Simulation summary

## amorphous InGaZnO4, O atom (bonded to 1 Ga and 3 Zn; 3.41 Å from the defect) at interstitial H (charge -1; as a hydroxyl; nearest metals Zn at 2.5 Å, Zn at 2.5 Å, Ga at 2.7 Å, In at 2.9 Å and Ga at 3.0 Å)
LAK on r2SCAN geometries results
remark: such values missed their lab check; a learned potential made the glass; it may ionize in a larger cell; metals trap two of the electrons, and in HSE06 such forms are almost never as stable as charge +1
¹⁷O QCC (C_Q): -1.97 MHz